{"formula": "TiIn3", "sg": "No. 139", "xc": "PBEsol+SOC", "theoretical band gap [eV]": 0.00}
{"formula": "InAlSb2", "sg": "No. 115", "xc": "HSE06", "theoretical band gap [eV]": 1.19}
{"formula": "TiTa2Mo", "sg": "No. 71", "xc": "SOGGA", "theoretical band gap [eV]": 0.00}
{"formula": "CaTlSbBr2Cl4", "sg": "C2", "case": "+3% uniaxial strain along [001]", "xc": "HSE06", "theoretical band gap [eV]": 3.66}